{"compound": "MgZr5Sn3 intermetallic", "space_group": "P63/mcm", "method": "DFT-r2SCAN", "Js [T]": 0.024, "DOS spin polarization at EF [%]": 13}
{"compound": "CsCuAlF6 (cesium copper aluminum fluoride)", "space_group": "Imma", "method": "DFT-r2SCAN", "convex hull distance ΔE_hull [meV/atom]": 0.0, "cohesive energy of the solid [eV atom⁻¹]": 4.57, "D_calc [g/cm³]": 4.35}
{"compound": "InTiTe2", "space_group": "P-3m1", "method": "r²SCAN+rVV10", "volume-normalised absorption cross-section of a small spherical particle in water over 400–700 nm [μm²/μm³]": 10, "volume-normalised absorption cross-section of a small spherical particle in water over 700–1350 nm [μm²/μm³]": 6.8}
{"compound": "SnRuSe (tin ruthenium selenide)", "space_group": "P21/c", "method": "DFT-r2SCAN", "product of resistivity and electron mean free path along the least favourable axis [×10⁻¹⁶ Ω m²]": 32.1}
{"compound": "Ta2RhSe6 (tantalum rhodium selenide)", "space_group": "C2/m", "method": "r²SCAN+rVV10", "free-carrier plasma energy without interband screening [eV]": 2.09, "lowest unscreened intraband plasma energy over electric-field directions [eV]": 0.69, "energy of the lowest plasmon mode [eV]": 20.72, "fraction of incident sunlight absorbed by an opaque specimen [%]": 64, "VLT (10 nm film) [%]": 44, "width of the hyperbolic frequency range [eV]": 0.14}
{"compound": "HgPdTeO6", "space_group": "P-31c", "method": "DFT-r2SCAN", "average atomic basin volume of mercury from Bader analysis [Å^3]": 17.9, "average atomic basin volume of palladium from Bader analysis [Å^3]": 11.0, "average atomic basin volume of tellurium from Bader analysis [Å^3]": 8.8, "average atomic basin volume of oxygen from Bader analysis [Å^3]": 13.0}
{"compound": "Rh3Sb2As2", "space_group": "P21/c", "method": "DFT-r2SCAN", "formation enthalpy [eV atom⁻¹]": -0.45}
{"compound": "CsGdTe4", "space_group": "P4/nbm", "method": "r²SCAN+rVV10", "antiferromagnetic ordering temperature [K]": 2.8, "mean-field ordering temperature [K]": 7.2, "ΘCW [K]": -16, "energy span of the magnon dispersion [meV]": 0.85, "spin-wave velocity vsw (maximum) [km s⁻¹]": 0.62}